Calculated properties

Within MS0, trigonal Al₃AgTi₂ [P3m1, No. 156] is found to have a formation energy of -0.15 eV atom⁻¹.
Within r2SCAN+D3(BJ), orthorhombic ZnLi₂Br₂Cl₂ [Cmm2, No. 35] is found to have a mean electronic dielectric constant ε_∞ of 2.826 and a mean long-wavelength refractive index of 1.681.
Within r2SCAN, cubic MoLiCs₂F₆ [Fm3̄m, No. 225] (remark: without LO-TO splitting) is found to have a highest-frequency Γ mode without LO–TO splitting of 482 cm-1.
cubic Ga₄InMgO₈ [F4̄3m, No. 216] was studied in HSE06, where its V/N equals 11.1 Å3/atom.
orthorhombic Ni₂Fe₃MnGe₂ [Fmmm, No. 69] was studied in r2SCAN, where its V/N equals 12.0 Å3/atom.
Within GW (G₀W₀@r2SCAN), orthorhombic Li₃PSe₄ [Pmn2₁, No. 31] is found to have a calculated energy gap of 3.62 eV.
hexagonal AlZnTa₄N₂ [P6̄m2, No. 187] was studied in PET-OMat-S (machine-learned potential), where its incompressibility equals 179 GPa.
Within optB88-vdW, tetragonal Ca₆LaSr₃Ba₂ [I4mm, No. 107] (remark: doubtful: the cell and its end members may not have kept one structure) is found to have a mixing enthalpy with respect to P4/mmm BaSr₂Ca₃ and P4/mmm BaLa₂Ca₃ of 6.829 meV/atom.
Within HSE06, rhombohedral Zn₃CdSe₂Te₂ [R3m, No. 160] (+2.25% uniaxial deformation along [112̄0]) is found to have a V/N of 27.7 Å3/atom.
CaMgIn2I6 [Pm] was studied in rVV10, where its incompressibility equals 18 GPa.
monoclinic Sn₃Si₅GeC₃ [Cm, No. 8] ((001) in-plane biaxial strain of -3%) was studied in vdW-DF2, where its V/N equals 18.8 Å3/atom.
Within PBEsol+SOC, orthorhombic Bi₂In₂CoAg [F222, No. 22] is found to have a magnetization M of 0.13 μB per atom.
rhombohedral CoRu₃Nb₂ [R3̄m, No. 166] was studied in MACE-MPA-0 (machine-learned potential), where its incompressibility equals 235 GPa.
monoclinic Ag₄Rb₂Fr₂TeSe₃ [Cm, No. 8] was studied in r2SCAN, where its formation energy equals -0.78 eV atom⁻¹.
Within PBEsol, orthorhombic Al₃Pd₆Nb₂Ta [Cmmm, No. 65] is found to have a formation energy of -0.63 eV atom⁻¹.
WAl [I41/amd] was studied in AM05, where its formation energy equals -0.03 eV atom⁻¹.
tetragonal Ag₅CaSi [P4/mmm, No. 123] was studied in optB88-vdW, where its DOS near E_F (about ±0.2 eV) equals 0.332 states/eV per atom.
trigonal CaAs₂O₆ [P3̄1m, No. 162] was studied in MS2, where its calculated energy gap equals 4.23 eV.
rhombohedral IrCsS₂ [R3m, No. 160] was studied in PBEsol, where its low-frequency dielectric constant equals 11.8.
Within HSE06, Mo3PtGeSi3 [P4mm] is found to have a V/N of 14.1 Å3/atom.
Within PBEsol, Y2MoO2 [I4/mmm] (remark: not the ground state) is found to have an elastic modulus C33 of 97.62 GPa, an elastic modulus C44 of 29.55 GPa, a highest spin moment of any atom of 3.232 μB, a Poisson's ratio (Hill) of 0.306, a longitudinal acoustic velocity (polycrystalline average) of 4.846 km/s and a transverse elastic wave velocity in the polycrystal of 2.561 km/s.
Within HSE06, Al2PSb [R3m] (+2.25% uniaxial strain along [0001]) is found to have a cell length a of 4.091 Å, a unit-cell parameter c of 41.40 Å, a mass density of 3.432 g/cc, an avg. NN distance r_NN of 2.483 Å, a shortest Al–X distance (X in the first shell) of 2.400 Å and a maximum first-shell Al–neighbour separation r_max of 2.695 Å.
AuCu5 [P4/mmm] was studied in PET-MAD-S 1.6 (machine-learned potential), where its V/N equals 12.6 Å3/atom.
Within LDA, ScGaAlN3 [P3m1] (-1.5% biaxial strain in the (0001) plane) is found to have a calculated energy gap of 1.19 eV.
hexagonal WZrN₂ [P6̄, No. 174] was studied in PBEsol (remark: without LO-TO splitting), where its highest-frequency Γ mode without LO–TO splitting equals 715 cm-1.
rhombohedral NiCd [R3̄m, No. 166] was studied in SCAN, where its DOS near E_F (about ±0.2 eV) equals 0.844 states/eV per atom.
orthorhombic Cu₂V [Cmcm, No. 63] was studied in WC (remark: doubtful: it includes the strain energy of another functional's geometry), where its formation energy equals 0.17 eV atom⁻¹.
tetragonal PbRh₄Y₄Si₃ [I4mm, No. 107] was studied in PET-OMat-S (machine-learned potential), where its transverse elastic wave velocity in the polycrystal equals 2.687 km/s and its Θ_D (elastic) equals 326.9 K.
triclinic HgAgNaGeSSe₃ [P1, No. 1] was studied in r2SCAN, where its V/N equals 26.5 Å3/atom.
Within rMGGAC, RbAuI2 [P63/mmc] is found to have a calculated energy gap of 4.13 eV.
Within PBEsol, tetragonal GaRu₂Sc₃ [P4/mmm, No. 123] is found to have a calculated energy gap of 0.00 eV.
L12 TiIr3 [Pm-3m] was studied in mBEEF, where its DOS near E_F (about ±0.2 eV) equals 0.639 states/eV per atom and its ⟨v_F⟩ equals 4.969 10⁵ m/s.